Computed values

r²SCAN+D3(BJ) gives Sn2S3Se (Pm) a configurational energy (P-1 ordering taken as zero) of 1.968 meV atom⁻¹.